{"compound": "CoFeLaP2", "space_group": "I-4m2, tetragonal", "method": "r2SCAN", "avg. Bader charge (La) [e]": 1.51, "avg. Bader charge (Fe) [e]": 0.23, "avg. Bader charge (Co) [e]": 0.05, "avg. Bader charge (P) [e]": -0.89}
{"compound": "Co2GeSi", "space_group": "P21", "method": "r2SCAN", "avg. Bader charge (Co) [e]": -0.28, "avg. Bader charge (Ge) [e]": 0.15, "avg. Bader charge (Si) [e]": 0.41}
{"compound": "In5CrHf", "space_group": "P4/mmm, tetragonal", "method": "r2SCAN", "avg. Bader charge (Hf) [e]": 1.17, "avg. Bader charge (Cr) [e]": 0.43, "avg. Bader charge (In) [e]": -0.32}
{"compound": "Mg5MnI12", "space_group": "C2/m", "method": "r²SCAN+U+rVV10", "avg. Bader charge (Mg) [e]": 1.68, "avg. Bader charge (Mn) [e]": 1.22, "avg. Bader charge (I) [e]": -0.80}
{"compound": "TaCuAg2S4", "space_group": "Pmn2_1, orthorhombic", "method": "r2SCAN", "avg. Bader charge (Ag) [e]": 0.47, "avg. Bader charge (Cu) [e]": 0.59, "avg. Bader charge (Ta) [e]": 2.04, "avg. Bader charge (S) [e]": -0.89}
{"compound": "C12H12I3N2Sb", "space_group": "P-1", "method": "r²SCAN+rVV10", "avg. Bader charge (N) [e]": -1.37, "avg. Bader charge (H) [e]": 0.07, "avg. Bader charge (C) [e]": 0.17, "avg. Bader charge (Sb) [e]": 1.29, "avg. Bader charge (I) [e]": -0.47}
{"compound": "Li4Ca2MgSi2N6", "space_group": "C2/m", "method": "r2SCAN", "avg. Bader charge (Li) [e]": 0.86, "avg. Bader charge (Ca) [e]": 1.45, "avg. Bader charge (Mg) [e]": 1.69, "avg. Bader charge (Si) [e]": 3.09, "avg. Bader charge (N) [e]": -2.37}
{"compound": "HgNa2SiS4", "space_group": "I-4, tetragonal", "method": "r²SCAN+rVV10", "avg. Bader charge (Na) [e]": 0.86, "avg. Bader charge (Hg) [e]": 0.58, "avg. Bader charge (Si) [e]": 2.71, "avg. Bader charge (S) [e]": -1.25}
{"compound": "shannonite (Pb2O4C)", "method": "r2SCAN", "avg. Bader charge (Pb) [e]": 1.38, "avg. Bader charge (C) [e]": 2.33, "avg. Bader charge (O) [e]": -1.27}
{"compound": "MoY3O6", "space_group": "R-3, rhombohedral", "method": "r²SCAN+U", "avg. Bader charge (Y) [e]": 2.21, "avg. Bader charge (Mo) [e]": 1.91, "avg. Bader charge (O) [e]": -1.43}
{"compound": "MgBa2PoO6", "space_group": "Fm-3m, cubic", "method": "r2SCAN", "avg. Bader charge (Ba) [e]": 1.59, "avg. Bader charge (Mg) [e]": 1.77, "avg. Bader charge (Po) [e]": 2.99, "avg. Bader charge (O) [e]": -1.32}
{"compound": "Th2S5", "space_group": "Pbcn, orthorhombic", "method": "r2SCAN", "avg. Bader charge (Th) [e]": 2.38, "avg. Bader charge (S) [e]": -0.95}